Computed values

A (11$\bar{2}$0) slab of Cu3 Sr1 (space group R$\bar{3}$m) (slab thickness = 8.3 Å) was studied in TASK, where its work function Φ equals 3.02 eV.
A (100) slab of In5 Pt1 (space group I4/mcm) (slab thickness = 7.0 Å) was studied in HSE06, where its work function Φ equals 4.03 eV.
Within PBEsol, a (10$\bar{1}$0) slab of Al3 Co1 Sn2 Y3 (space group P$\bar{6}$2m) (slab thickness = 12.4 Å) is found to have a work function Φ of 3.51 eV.
Within optPBE-vdW, a sheet of NbF4 (space group I4/mmm) (3 layers) is found to have a work function Φ of 5.53 eV.